Ru4Cu [I4/m], +3.6% shear strain between [100] and [001]
functional: MACE-MPA-0 (machine-learned potential)
E_strain: 9.252 meV/atom
shear stress: 6.054 GPa

Pt8Sn [I4/mmm], +1.6% biaxial strain in the (110) plane
functional: GFN1-xTB (tight binding)
E_strain: 1.468 meV/atom
mean in-plane stress σ∥ (positive = tensile): 0.767 GPa

ordered Cd₀.₄Zn₀.₆S₀.₄Te₀.₆ [#160], (0001) biaxial strain, ε = -1%
functional: PET-OMat-S+D3(BJ) (machine-learned potential)
E_strain: 1.385 meV/atom
mean in-plane stress σ∥ (positive = tensile): -0.860 GPa

B1 C1 Sc6 [#10], (001) biaxial strain, ε = -0.8%
functional: PET-MAD-S 1.6 (machine-learned potential)
E_strain: 1.271 meV/atom
mean in-plane stress σ∥ (positive = tensile): -1.256 GPa

titanium palladium germanide TiPdGe [#62], (100) plane strained biaxially by -1.5%, remaining dimensions unchanged
functional: MACE-MPA-0 (machine-learned potential)
E_strain: 8.574 meV/atom
mean in-plane stress σ∥ (positive = tensile): -6.113 GPa

ordered Sr₀.₅Ca₀.₅Te₂ [#125], [110] axis strained by +1.6%, remaining dimensions unchanged
functional: PET-OMat-S (machine-learned potential)
E_strain: 2.274 meV/atom
uniaxial stress (tension positive): 1.325 GPa

BaZnSb2 [P4/nmm], +1.6% biaxial strain in the (001) plane
functional: PBEsol
E_strain: 4.125 meV/atom
mean in-plane stress σ∥ (positive = tensile): 1.398 GPa

TiTe₃ (titanium tritelluride) [#11], [100] axis strained by +3%, remaining dimensions unchanged
functional: r²SCAN+D3(BJ)
remark: doubtful
E_strain: 5.788 meV/atom

RhCo₆Pt intermetallic [#123], (100) biaxial strain, ε = -4.5%
functional: PBEsol
remark: doubtful
E_strain: 51.82 meV/atom

4H-ZnS [P63mc], +1% biaxial strain in the (11-20) plane
functional: HSE06
remark: doubtful: the reference from which the result counts may be unsound
E_strain: 1.467 meV/atom

Cs2SiF6 [Fm-3m], +2% biaxial strain in the (111) plane, other dimensions held
functional: PBEsol
E_strain: 1.885 meV/atom
mean in-plane stress σ∥ (positive = tensile): 0.727 GPa

Ca3Mg2Au2P4 [P-3m1], +2.4% shear strain between [0001] and [1-100]
functional: PBEsol
E_strain: 1.405 meV/atom
shear stress: 0.906 GPa